First-principles data

single Cs atom on freestanding monolayer 1H-WS2 with one W and its six coordinating S atoms removed, at its adsorption site / r2SCAN+rVV10 / q_Bader(Cs): 0.85 e / m_Hirshfeld(Cs): 0.01 μB / total magnetization: 1 μB / minimum Cs–S separation: 3.52 Å / minimum Cs–W separation: 4.30 Å
one Cs atom on free-standing single-layer 1H-MoS2 with 3 vacant S columns around one ring, at its adsorption site / r2SCAN+rVV10 / q_Bader(Cs): 0.88 e / m_Hirshfeld(Cs): 0.00 μB / total magnetization: 1 μB / minimum Cs–S separation: 3.64 Å / minimum Cs–Mo separation: 4.02 Å